According to PBEsol, a (100)-oriented Bi<sub>4</sub>Sc<sub>5</sub>Se surface (I4/mmm, no. 139) (8.3 Å thick) has a surface formation energy of 1.0 J m-2.
At the r²SCAN level, Pt replacing Nb in B-niobium pentoxide (C2/c, no. 15) (1/8 substitution) shows a total magnetic moment per cell of 1 Bohr magnetons and a largest on-site spin moment of 0.567 Bohr magnetons.
According to LDA, Pd<sub>2</sub>RuTa (P4/mmm, no. 123) has an electronic density of states near the Fermi level (within about 0.4 eV) of 0.659 states/eV per atom.
At the mBEEF level, a neutral Te vacancy (site 4 of 4) in NbWTe4 (P-3m1) (48-atom cell, from the pure elements) (remark: doubtful: it includes the strain energy of another functional's geometry) shows a formation enthalpy of 1.4 eV.